First-principles data

An In atom (with a share of the trapped electrons; neighbours O at 2.13, 2.15, 2.18 and 2.20 Å; nearest metal In at 2.77 Å; 2.04 Å from the defect) at an O vacancy with one H 2.6 Å away (charge -1; as H on metal; the missing O was bonded to 3 In; the metals nearest to the vacant site are In at 1.5 Å, In at 2.0 Å, In at 2.3 Å, Ga at 3.1 Å and Zn at 3.2 Å) in amorphous indium gallium zinc oxide with an atomic ratio of In:Ga:Zn = 2:3:1 was studied in r²SCAN ΔSCF (remark: not checked against measurements; a learned potential made the glass; metals trap two of the electrons, and in HSE06 such forms are almost never as stable as charge +1; without the cell's charged background, about 0.2 eV higher per unit of positive charge), where its core-level In 3d binding-energy shift (relative to its element's mean in the defect-free film) equals -0.47 eV. Within HSE06 ΔSCF on r²SCAN geometries, an In atom (with a share of the trapped electrons; neighbours O at 2.08, 2.18 and 2.32 Å; H at 2.19 Å; nearest metal In at 2.90 Å; 1.64 Å from the defect) at an O vacancy holding one H (charge -1; as H on metal; the missing O was bonded to 4 In; nearest metals In at 1.6 Å, In at 2.0 Å, In at 2.3 Å, In at 2.7 Å and In at 3.8 Å) in amorphous indium gallium zinc oxide with an atomic ratio of In:Ga:Zn = 4:1:1 (remark: not checked against measurements; a learned potential made the glass; it may ionize in a larger cell; metals trap two of the electrons, and in HSE06 such forms are almost never as stable as charge +1; without the cell's charged background, about 0.2 eV higher per unit of positive charge) is found to have a core-level In 3d binding-energy shift (relative to its element's mean in the defect-free film) of -0.19 eV. Within HSE06 ΔSCF on r²SCAN geometries, an In atom (neighbours O at 2.05, 2.10, 2.11, 2.12 and 2.32 Å; nearest metal In at 3.08 Å; 2.45 Å from the defect) at an O vacancy (charge +2; the missing O was bonded to 2 In and 1 Ga; nearest metals Ga at 2.3 Å, In at 2.5 Å, In at 2.5 Å, Ga at 2.6 Å and In at 2.9 Å) in amorphous oxide of In and Ga in the atomic ratio 3:1 (remark: not checked against measurements; a learned potential made the glass; without the cell's charged background, about 0.2 eV higher per unit of positive charge) is found to have a core-level In 3d binding-energy shift (relative to its element's mean in the defect-free film) of 0.84 eV. An In atom (neighbours O at 2.02, 2.07, 2.18, 2.22, 2.30 and 2.50 Å; nearest metal In at 3.00 Å) in amorphous indium gallium zinc oxide with an atomic ratio of In:Ga:Zn = 3:2:1 (defect-free, melt-quenched sample 5) was studied in LAK ΔSCF on r²SCAN geometries (remark: not checked against measurements; a learned potential made the glass), where its core-level In 3d binding-energy shift (relative to its element's mean in the defect-free film) equals -0.12 eV. An In atom (with a share of the trapped electrons; neighbours O at 2.14, 2.18, 2.19 and 2.24 Å; nearest metal In at 3.04 Å; 4.88 Å from the defect) at interstitial H (charge -1; as a hydroxyl; nearest metals In at 2.3 Å, In at 2.7 Å, In at 2.7 Å, In at 2.8 Å and In at 3.1 Å) in amorphous In2O3 was studied in HSE06 ΔSCF on r²SCAN geometries (remark: not checked against measurements; a learned potential made the glass; it may ionize in a larger cell; metals trap two of the electrons, and in HSE06 such forms are almost never as stable as charge +1; includes a lasting rearrangement of the glass; without the cell's charged background, about 0.2 eV higher per unit of positive charge), where its core-level In 3d binding-energy shift (relative to its element's mean in the defect-free film) equals -0.41 eV. An In atom (neighbours O at 2.09, 2.10, 2.14, 2.16 and 2.18 Å; nearest metal Zn at 2.96 Å; 2.33 Å from the defect) at an O vacancy (charge +2; the missing O was bonded to 3 In; nearest metals In at 2.3 Å, In at 2.4 Å, In at 2.5 Å, Zn at 3.2 Å and In at 3.4 Å) in amorphous indium gallium zinc oxide with an atomic ratio of In:Ga:Zn = 2:1:2 was studied in HSE06 ΔSCF on r²SCAN geometries (remark: not checked against measurements; a learned potential made the glass; includes a lasting rearrangement of the glass; without the cell's charged background, about 0.2 eV higher per unit of positive charge), where its core-level In 3d binding-energy shift (relative to its element's mean in the defect-free film) equals 0.34 eV. An In atom (neighbours O at 2.06, 2.12, 2.18, 2.31 and 2.63 Å; H at 1.76 Å; nearest metal Ga at 3.12 Å; 1.76 Å from the defect) at an O vacancy with two H 2.2 and 4.7 Å away (charge +2; as one H on metal and a hydroxyl; the missing O was bonded to 2 In, 1 Ga and 1 Zn; the metals nearest to the vacant site are Zn at 2.0 Å, Ga at 2.1 Å, In at 2.5 Å, In at 2.9 Å and Ga at 3.2 Å) in amorphous indium gallium zinc oxide with an atomic ratio of In:Ga:Zn = 1:2:1 was studied in HSE06 ΔSCF on r²SCAN geometries (remark: not checked against measurements; a learned potential made the glass; without the cell's charged background, about 0.2 eV higher per unit of positive charge), where its core-level In 3d binding-energy shift (relative to its element's mean in the defect-free film) equals 0.06 eV. An In atom (neighbours O at 2.08, 2.12, 2.15 and 2.15 Å; H at 1.85 Å; nearest metal Zn at 3.13 Å; 1.85 Å from the defect) at an O vacancy holding two H (charge 0; as two H on metals; the missing O was bonded to 2 In and 2 Zn; nearest metals Zn at 2.1 Å, In at 2.3 Å, In at 2.5 Å, In at 3.0 Å and Zn at 3.3 Å) in amorphous In-Zn oxide (In:Zn = 2:1) was studied in LAK ΔSCF on r²SCAN geometries (remark: not checked against measurements; a learned potential made the glass; includes a lasting rearrangement of the glass), where its core-level In 3d binding-energy shift (relative to its element's mean in the defect-free film) equals -0.03 eV. Within PBEsol ΔSCF on HSE06 geometries, an In atom (bonded to 3 O at 2.08 to 2.16 Å and 1 N at 2.16 Å; bonded to the added N; 6.0 Å into the amorphous InGa3Zn2O8 from the other interface) at an O vacancy with added N (charge -1; 6.2 Å into the amorphous InGa3Zn2O8 from the interface) in a stack of amorphous HfO2 on amorphous InGa3Zn2O8 (remark: atoms' shifts narrowly missed their lab check; one small model of the interface; includes a wider rearrangement of the stack) is found to have a core-level In 3d binding-energy shift (relative to the mean line inside the amorphous InGa3Zn2O8 without the defect) of -0.06 eV, an initial-state part of the In 3d shift (relative to the mean line inside the amorphous InGa3Zn2O8 without the defect) of 0.07 eV and a final-state (screening) part of the In 3d shift (relative to the mean line inside the amorphous InGa3Zn2O8 without the defect) of -0.13 eV. Cd_In in zinc-blende InP (F-43m) (charge -1, atom: In with 4 P at 2.53 to 2.57 Å, 4.2 Å from the defect) was studied in r²SCAN ΔSCF (remark: such values missed their lab check, which had only other elements; one k-point can split like atoms by about 0.3 eV), where its core-level In 3d binding-energy shift (relative to the perfect crystal) equals -0.29 eV, its initial-state part of the In 3d shift (relative to the perfect crystal) equals -0.29 eV and its final-state (screening) part of the In 3d shift (relative to the perfect crystal) equals 0.00 eV. An In atom (bonded to 6 O at 2.14 to 2.37 Å; 2.9 Å from the defect's centre; 2.0 Å into the amorphous In3GaZn2O8 from the interface) at an O vacancy with added H (charge +3; 1.1 Å into the amorphous In3GaZn2O8 from the interface) in a stack of amorphous In3GaZn2O8 with an amorphous HfO2 overlayer was studied in PBEsol ΔSCF on HSE06 geometries (remark: atoms' shifts narrowly missed their lab check; one small model of the interface; includes a wider rearrangement of the stack; atoms move off their sites; the passivant doesn't stay bonded at the defect), where its core-level In 3d binding-energy shift (relative to the same atom without the defect) equals 0.63 eV, its initial-state part of the In 3d shift (relative to the same atom without the defect) equals 0.66 eV and its final-state (screening) part of the In 3d shift (relative to the same atom without the defect) equals -0.03 eV. Within PBEsol ΔSCF on r²SCAN geometries, Te_As in CuAu-I ordered InGaAs2 (In and Ga in alternate (001) planes (the real alloy is mostly random), charge +1, atom: In with 3 As at 2.60 to 2.61 Å and 1 Te at 2.85 Å, 2.9 Å from the defect) (remark: such values missed their lab check, which had only other elements; one k-point can split like atoms by about 0.3 eV) is found to have a core-level In 3d binding-energy shift (relative to the perfect crystal) of 0.39 eV.